{"compound": "F_i in an a-Ta2O5 stack between TiN(001) electrodes with 5.2 O/nm² in excess", "system": "interface 1, 2.0 Å from the electrode's surface plane, 8.6×10¹³ /cm²", "method": "LAK", "remark": "one site in one model; not checked against measurements", "formation energy at the electrode's Fermi level (against F2 molecules) [eV]": -2.94}